formula & system & method & remark & result \\
\hline
single Sn-for-Rh substitution in the uppermost atomic plane of Rh(111) & - & RPBE on rescaled rev-vdW-DF2 geometries & the same calculation in rev-vdW-DF2 missed its lab check on pure metals & E$_{sub}$ (Sn replacing Rh, solid α-Sn and solid Rh references) -1.75 eV; E$_{seg}$ (vs. equivalent site 4.3 Å deep, negative when this site is preferred) -1.35 eV \\
CoAl(110) slab with one Ni atom substituted at the Co site 0.2 Å below its Al/Co-terminated surface & - & rev-vdW-DF2 & this method missed its lab check on pure metals & substitution energy (Ni taken from ferromagnetic solid Ni, Co returned to ferromagnetic solid Co) -0.54 eV; E$_{seg}$ (vs. equivalent site 4.1 Å deep, negative when this site is preferred) -0.50 eV \\
Sn in place of one Ni atom 2.1 Å below the Al/Ni-terminated NiAl(110) surface & - & BEEF-vdW on rescaled rev-vdW-DF2 geometries & the same calculation in rev-vdW-DF2 missed its lab check on pure metals; metastable, as a structure with a displaced host atom lies over 1 eV lower & substitution energy (Sn taken from solid α-Sn, Ni returned to ferromagnetic solid Ni) 2.95 eV; E$_{seg}$ (vs. equivalent site 4.2 Å deep, negative when this site is preferred) -0.72 eV \\
O in place of one Ti atom 1.8 Å below the Si-terminated C54-TiSi2(111) surface & axes a < b < c, O relaxes off the site & RPBE on rescaled rev-vdW-DF2 geometries & the same calculation in rev-vdW-DF2 missed its lab check on pure metals; the clean surface is partly reconstructed; metastable, as the impurity lies over 1 eV lower away from the site & ΔE for host + H$_2$O(g) → host with O replacing one Ti + H$_2$(g) + Ti(s) 3.48 eV; E$_{seg}$ (vs. equivalent site 4.7 Å deep, negative when this site is preferred) -0.32 eV \\
F in place of one Ir atom in the top plane of the stepped Ir(211) surface & F relaxes off the site & rev-vdW-DF2 & this method missed its lab check on pure metals; metastable, as the impurity lies lower away from the site & energy to replace one iridium atom with fluorine, referred to gaseous HF less half a molecule of H$_2$ and to solid iridium 0.28 eV; E$_{seg}$ (vs. equivalent site 4.6 Å deep, negative when this site is preferred) -4.11 eV \\
single titanium atom substituted into the ruthenium lattice 3.0 Å beneath the (10-10) face & - & RPBE on rescaled rev-vdW-DF2 geometries & the same calculation in rev-vdW-DF2 missed its lab check on pure metals & reaction energy ΔE for host + Ti(s) → Ti-substituted host + Ru(s) -1.27 eV; E$_{seg}$ (vs. equivalent site 4.6 Å deep, negative when this site is preferred) -0.23 eV \\
substitutional Hf on one Si site 2.5 Å below the Si-terminated (112) surface of tetragonal MoSi$_2$ & - & rev-vdW-DF2 & this method missed its lab check on pure metals & reaction energy ΔE for host + Hf(s) → Hf-substituted host + Si(s) 0.84 eV; E$_{seg}$ (vs. equivalent site 4.4 Å deep, negative when this site is preferred) -0.23 eV \\
TaSi$_2$(10-12) slab with one N atom substituted at the Ta site 4.2 Å below its Si-terminated surface & nitrogen relaxes away from the ideal site & rev-vdW-DF2 & this method missed its lab check on pure metals & substitution energy of N for Ta (N referenced to gas-phase NH$_3$ minus 3/2 H$_2$, Ta to solid Ta) 4.77 eV \\
single germanium atom substituted into the copper lattice 1.2 Å beneath the (110) face & - & r2SCAN+rVV10 on rescaled rev-vdW-DF2 geometries & the same calculation in rev-vdW-DF2 missed its lab check on pure metals & reaction energy ΔE for host + Ge(s) → Ge-substituted host + Cu(s) -0.25 eV; E$_{seg}$ (vs. equivalent site 3.7 Å deep, negative when this site is preferred) -0.28 eV \\
Ge in place of one Mo atom 4.4 Å below the Mo(110) surface & - & RPBE on rescaled rev-vdW-DF2 geometries & the same calculation in rev-vdW-DF2 missed its lab check on pure metals & reaction energy ΔE for host + Ge(s) → Ge-substituted host + Mo(s) 0.11 eV \\
substitutional O at a top-layer Si site of the Si-terminated tetragonal WSi$_2$(112) surface & oxygen relaxes away from the ideal site & BEEF-vdW on rescaled rev-vdW-DF2 geometries & the same calculation in rev-vdW-DF2 missed its lab check on pure metals & ΔE for host + H$_2$O(g) → host with O replacing one Si + H$_2$(g) + Si(s) -0.05 eV; E$_{seg}$ (vs. equivalent site 4.4 Å deep, negative when this site is preferred) -3.64 eV \\
Ti_Ni in the outermost plane of δ-Ni$_2$Si(100) (Ni termination) & cell edges b₀ < a₀ < c₀ & r2SCAN+rVV10 on rescaled rev-vdW-DF2 geometries & the same calculation in rev-vdW-DF2 missed its lab check on pure metals; the clean slab may be magnetic & incorporation energy of Ti in place of Ni with respect to crystalline Ti and ferromagnetic crystalline Ni -0.04 eV \\
Zn substituting for one Si atom at a depth of 0.4 Å in Si-terminated NbSi$_2$(10-12) & - & RPBE on rescaled rev-vdW-DF2 geometries & the same calculation in rev-vdW-DF2 missed its lab check on pure metals & reaction energy ΔE for host + Zn(s) → Zn-substituted host + Si(s) 0.66 eV; E$_{seg}$ (vs. equivalent site 4.1 Å deep, negative when this site is preferred) -0.50 eV \\
single Ru-for-Si substitution in the terminating Ni/Si plane of NiSi(111) & lattice constants ordered b < a < c, ruthenium displaced from the site upon relaxation & BEEF-vdW on rescaled rev-vdW-DF2 geometries & the same calculation in rev-vdW-DF2 missed its lab check on pure metals; a whole plane shifted sideways, so it may depend on the slab's size; metastable, as a structure with a displaced host atom lies lower & reaction energy ΔE for host + Ru(s) → Ru-substituted host + Si(s) 1.36 eV; E$_{seg}$ (vs. equivalent site 4.9 Å deep, negative when this site is preferred) -0.80 eV \\
Br substituting for one Si atom at a depth of 4.5 Å in Si-terminated CoSi$_2$(111) & - & r2SCAN+rVV10 on rescaled rev-vdW-DF2 geometries & the same calculation in rev-vdW-DF2 missed its lab check on pure metals; the thin clean slab is slightly more stable with its upper planes slid & energy to replace one silicon atom with bromine, referred to gaseous HBr less half a molecule of H$_2$ and to solid silicon 3.68 eV; E$_{seg}$ (vs. equivalent site 6.1 Å deep, negative when this site is preferred) -0.02 eV \\
Nb on Ta's site in amorphous Ru50Ta50 & mean over sites & RPBE on r2SCAN geometries & not checked against measurements; a learned potential made the glass; only 2 sites gave a value & substitution energy relative to bulk Nb and bulk Ta 0.06 eV \\